Calculated properties

Within TM, phosphorus at the oxygen position (next to 2 Ru) in Ba2TiRuO6 (P4/mmm) (1 of 18 replaced) (remark: doubtful: it includes the strain energy of another functional's geometry) is found to have a substitution energy of 4.53 eV.

Within TM, Hf2TaWSi2 (Pmn21) (remark: doubtful: it includes the strain energy of another functional's geometry) is found to have a formation energy of -0.80 eV per atom.